Calculated properties

- CN adsorbed on the C-terminated 3C-SiC(111) surface at a strain of −2.3%: r2SCAN ionization potential (IP) 11.6 eV, electron affinity χs 10.1 eV